Computed values

According to r2SCAN, RhSi₃P₂ (space group P1) has a theoretical minimum vertical gap between the valence and conduction bands of 1.15 eV. According to HSE06, neodymium tantalate (space group P2₁/c) (remark: 4f levels left out) has a theoretical minimum vertical gap between the valence and conduction bands of 5.35 eV, a theoretical E_gap with SO coupling of 5.14 eV and a theoretical direct band gap with SOC of 5.26 eV. At the r2SCAN+rVV10 level, FrSnSb (space group P6₃mc) shows a theoretical minimum vertical gap between the valence and conduction bands of 0.42 eV, a theoretical E_gap with SO coupling of 0.18 eV and a theoretical direct band gap with SOC of 0.23 eV. At the r2SCAN level, K2AsHF6 (space group P1) shows a theoretical minimum vertical gap between the valence and conduction bands of 5.53 eV. According to HSE06, Sr₃Gd₄O₉ (space group R3) has a theoretical minimum vertical gap between the valence and conduction bands of 4.77 eV. At the r2SCAN+rVV10 level, C₁₅H₁₂N₄OS (space group P1̄) shows a theoretical minimum vertical gap between the valence and conduction bands of 2.87 eV. At the HSE06 level, CdSbCl (space group Ima2) shows a theoretical minimum vertical gap between the valence and conduction bands of 0.84 eV, a theoretical E_gap with SO coupling of 0.66 eV and a theoretical direct band gap with SOC of 0.80 eV. At the HSE06 level, Cu₂Mn₃V(PO₄)₆ (space group P1) shows a theoretical minimum vertical gap between the valence and conduction bands of 2.41 eV. At the r2SCAN+rVV10 level, CsTmMnTe3 (space group Cmcm) (remark: 4f levels left out) shows a theoretical minimum vertical gap between the valence and conduction bands of 1.77 eV and a theoretical E_gap with SO coupling of 1.57 eV. According to HSE06, AgVS2 (space group C2/m) has a theoretical minimum vertical gap between the valence and conduction bands of 1.56 eV. According to HSE06, CsRbCN₂ (space group Cm) has a theoretical minimum vertical gap between the valence and conduction bands of 4.03 eV and a theoretical E_gap with SO coupling of 3.94 eV. At the r2SCAN+rVV10 level, In3NpCl7 (space group Cm) shows a theoretical minimum vertical gap between the valence and conduction bands of 0.72 eV and a theoretical E_gap with SO coupling of 0.66 eV. According to HSE06, C₆H₃ClF₃NO (space group P2₁/c) has a theoretical minimum vertical gap between the valence and conduction bands of 4.06 eV and a theoretical E_gap with SO coupling of 4.05 eV. According to HSE06, KBaPuO4 (space group I4mm) has a theoretical minimum vertical gap between the valence and conduction bands of 3.14 eV. According to r2SCAN+rVV10, NbSeSBr₂ (space group P1̄) has a theoretical minimum vertical gap between the valence and conduction bands of 1.65 eV. According to HSE06, Rb3Bi2PuS6 (space group C2/m) has a theoretical minimum vertical gap between the valence and conduction bands of 2.71 eV. At the HSE06 level, Na₂FeAtO₆ (space group P2₁/c) shows a theoretical minimum vertical gap between the valence and conduction bands of 1.34 eV and a theoretical E_gap with SO coupling of 1.36 eV. According to HSE06, KLaCr₂O₈ (space group P2₁/c) has a theoretical minimum vertical gap between the valence and conduction bands of 4.09 eV and a theoretical E_gap with SO coupling of 4.09 eV. At the GW (G0W0@r2SCAN) level, CdZrF6 (space group Fm-3m) shows a theoretical minimum vertical gap between the valence and conduction bands of 10.72 eV, a spectral weight of the quasiparticle peak at the VBM of 0.81, a CBM quasiparticle weight Z of 0.88, a theoretical E_gap with SO coupling of 10.14 eV and a theoretical direct band gap with SOC of 10.71 eV. At the r2SCAN level, MgPdTe (space group C2) shows a theoretical minimum vertical gap between the valence and conduction bands of 0.49 eV and a theoretical E_gap with SO coupling of 0.22 eV. According to r2SCAN, Mg₂GeS₄ (space group I4̄2m) has a theoretical minimum vertical gap between the valence and conduction bands of 3.60 eV. According to r2SCAN+rVV10, HgScBr₃ (space group R3̄) has a theoretical minimum vertical gap between the valence and conduction bands of 1.77 eV and a theoretical E_gap with SO coupling of 1.43 eV. At the HSE06 level, Rb₅NbS₄Cl₂ (space group Amm2) shows a theoretical minimum vertical gap between the valence and conduction bands of 3.49 eV and a theoretical E_gap with SO coupling of 3.49 eV. According to HSE06, Rb₂Ga₂O(OH)₆ (space group Aea2) has a theoretical minimum vertical gap between the valence and conduction bands of 5.72 eV and a theoretical E_gap with SO coupling of 5.68 eV. At the HSE06 level, BiCu(PO₄)₂ (space group P2₁/m) shows a theoretical minimum vertical gap between the valence and conduction bands of 0.84 eV and a theoretical E_gap with SO coupling of 0.80 eV. According to HSE06, CsCdBr₂F (space group P4/mmm) has a theoretical minimum vertical gap between the valence and conduction bands of 3.34 eV and a theoretical E_gap with SO coupling of 2.80 eV. At the HSE06 level, NaMn(CO₃)₂ (space group P1̄) shows a theoretical minimum vertical gap between the valence and conduction bands of 3.05 eV. At the HSE06 level, Fr₂YCuCl₆ (space group Fm3̄m) shows a theoretical minimum vertical gap between the valence and conduction bands of 4.60 eV, a theoretical E_gap with SO coupling of 4.41 eV and a theoretical direct band gap with SOC of 4.57 eV. At the r2SCAN+U level, AgCuO₂ (space group P6₃/mmc) shows a theoretical minimum vertical gap between the valence and conduction bands of 0.80 eV. At the HSE06 level, BaCaBi₄O₈ (space group R3m) shows a theoretical minimum vertical gap between the valence and conduction bands of 2.62 eV, a theoretical E_gap with SO coupling of 1.73 eV and a theoretical direct band gap with SOC of 2.22 eV. At the r2SCAN+rVV10 level, Ba7I2Br12 (space group P-6) shows a theoretical minimum vertical gap between the valence and conduction bands of 4.37 eV and a theoretical E_gap with SO coupling of 4.11 eV. At the HSE06 level, Pu2BrF4 (space group R-3m) shows a theoretical minimum vertical gap between the valence and conduction bands of 0.15 eV.